Simulation summary

[HSE06 hybrid DFT] zinc-blende ZnSe (F-43m), interstitial Ar: d_min(Ar–Zn), q = +2 = 2.57 angstrom
[r2SCAN+rVV10] p(2×2) buckled-dimer reconstruction of clean Ge(100), band of the umbrella of CH3 bonded to N (4 modes per cell) at the reacting site after the step Hf(NEtMe)4 → Hf(NEtMe)3* + NEtMe*, 1.3 nm² surface cell (remark: the product may have lower forms): lower end of the band's harmonic frequency range = 1417 cm⁻¹, maximum harmonic wavenumber among the band's modes = 1435 cm⁻¹
[HSE06 hybrid DFT] θ-Al2O3 (C2/m), Ga on Al's site next to Si on Al's site, charge 0, spin 1/2, on the Al site with 4 O at a mean 1.77 Å and the Al site with 4 O at a mean 1.77 Å, about C1 symmetry (remark: this charge is never the stable one): integrated spin density summed over all Al sites = 0.05 electrons, integrated spin density summed over all Ga sites = 0.24 electrons, integrated spin density summed over all O sites = 0.45 electrons, integrated spin density summed over all Si sites = 0.26 electrons
[r2SCAN ΔSCF on HSE06 geometries] Al₂O₃/Si(001) interface, Si atom (bonded to 2 O at 1.70 to 1.80 Å and 2 Si at 2.41 to 2.44 Å; 0.0 Å from the defect's centre; 0.1 Å into the Si from the interface) at a Si dangling bond (backed by two Si and one O) (charge +1; 0.1 Å into the Si from the interface) in a stack (remark: atoms' shifts narrowly missed their lab check; one small model of the interface; the frozen core made Si's shifts 12% too large in test molecules): Si 2p CLS vs. the average BE inside defect-free Si = 2.80 eV
[RPBE//r2SCAN+rVV10] amorphous SiO₂ surface with 4.1 OH nm⁻², etch step (*O)3Si(OH) + HF(g) + NH3(g) → (*O)2SiF(OH) + *OH + NH3(g) (HF breaking the Si-O back bond, with NH3 as the proton's relay), site with one Si atom initially bonded to four O atoms (1.60, 1.63, 1.64, 1.64 Å), 1.45 nm² surface cell (remark: not checked against measurements; a proton is already shared or passed in the adsorbed state; one patch of a glass that a learned potential made; one site of one small amorphous model; the surface is metastable, as it has a lower form): ΔE_co-ads of the two molecules prior to reaction (negative means binding) = -1.20 eV
[optB88-vdW//rev-vdW-DF2] decomposition of chemisorbed or physisorbed NH₃ to surface-bound NH₂ and H on Al/Ru-terminated RuAl(110) (remark: the same calculation in rev-vdW-DF2 missed its lab check): activation energy from the adsorbed reactant = 1.17 eV, apparent activation energy relative to the gas-phase reactant = 0.12 eV
[RPBE//r2SCAN+rVV10] bare InAs(110) surface, etch step *InF + F2(g) → *InF-F + F (on 1 As), where F is shared with In (F2 splitting its F-F bond; once the site has reacted with 1 F2), 1.57 nm² supercell (remark: not checked against measurements; a barrierless path may exist; a higher saddle may lie on the way; a lower path may exist; the saddle covers only a later part of the step; the saddle covers only part of the step): reverse reaction barrier = 0.01 eV
[DD-PBE0 on HSE06 geometries] 4H-SiC, magnesium substituting for silicon adjacent to antisite silicon on the carbon sublattice, 4H polytype, charge +3, spin 1/2, on the quasi-cubic site of C and the quasi-cubic site of Si, about Cs symmetry, nucleus: Si with 3 C at 1.83 to 1.91 Å and 1 Mg at 2.37 Å, with the most spin, mean of 2 alike: atomic spin population (Voronoi partitioning) = 0.246 electrons
[BEEF-vdW on rev-vdW-DF2 geometries] bare monoclinic HfO₂(001) substrate, ordered monolayer of the thiol C6H5F9S (R-SH → RS* + H*, R = 1H,1H,2H,2H-perfluorohexyl, H* on a surface anion), 3.79 molecules per square nanometre, with 1 in the computational cell (remark: this kind of calculation missed its lab check; such changes were mostly too negative; the surface may rebuild to a lower form): work function shift ΔΦ on coating (vacuum-level step, excluding band bending) = 0.43 eV
[rev-vdW-DF2] amorphous InGaZnO4 with 6.9 OH per nm², band of the O-H stretch of OH bonded to two Zn (one mode per cell) at the reacting site before the step O-H* + HfCl4 → O-HfCl3* + HCl, 1.2 nm² cell (remark: such values missed their lab check in r2SCAN+rVV10; one small patch, and a learned potential made the glass): harmonic wavenumber = 3507 cm⁻¹
[RPBE//rev-vdW-DF2] the reaction AlH2(Me-amd)* → AlH(Me-amd)* + H* on Al-terminated Ni2Al3(10-11), Me-amd: N,N'-dimethylacetamidinate (remark: this method puts whole depositions too far uphill): reaction energy relative to isolated adsorbed species, without coadsorbate interactions = -0.24 eV
[PBEsol ΔSCF on r2SCAN+rVV10 geometries] hydroxylated (010) surface of β-Ga₂O₃ with OH densities of 5.8 nm⁻² (terminal) and 5.8 nm⁻² (bridging), C atom (in CH3Ga; bonded to 3 H and Ga) of the adsorbed product of the step O-H* + O-GaMe2* → (O)2GaMe* + CH4 (earlier: GaMe3 binds at O-H and loses Me as CH4), areal coverage of 0.73 per square nanometer (remark: its lab check passed, but had no case like this; the product may have lower forms): C 1s BE (vs. E_vac of the adsorbate-free surface, one-point calibration to experiment) = 288.57 eV
[HISS] substitutional B on the Si site near the Si(001) surface covered with Si₄O₅N₂, depth in Si = 1.1 Å, relative to interface 1 (remark: one site in one model; a metastable level in HSE06; the same calculation in HSE06 missed its lab check): E(+1/0) − E_V, with E_V of Si = 0.96 eV, E(0/-1) − E_V, with E_V of Si = 0.79 eV
[r2SCAN + Landauer transport] Zn at the (11-21)[1-100] symmetric tilt grain boundary in hcp Ru, substituting for Ru, 1.19 solute atoms per nm² (remark: this method missed its lab check on pure metals' clean boundaries; may not be converged): solute-induced increase in specific grain boundary resistance = 0.088 fΩ m², specific resistance (resistance × area) = 0.484 fΩ m², mean electron reflection probability = 43.1 %, Landauer conductance per unit cross-sectional area = 0.8905 ×10¹⁵ S/m²
[r2SCAN+rVV10 on rescaled rev-vdW-DF2 geometries] B out-diffusion at the W(110) surface, B areal density 1.8 nm⁻², from the energetically preferred site 2.15–4.3 Å below the surface to that in the top 2.15 Å (remark: not checked against measurements): overall electronic energy barrier (w/o ZPVE) = 1.81 eV
[r2SCAN+rVV10//rev-vdW-DF2] the reaction (CH3)2NNH2* → CH3N(CH2)NH2* + H* on Mo(110) precovered with 1.7 PhEt per nm², 1.75 nm² cell, PhEt: ethylbenzene (remark: the same calculation in rev-vdW-DF2 missed its lab check on clean surfaces' barriers; the search may have missed a lower arrangement of the layer; any barrier to entering the layer is left out): apparent activation energy relative to the gas-phase reactant = -1.08 eV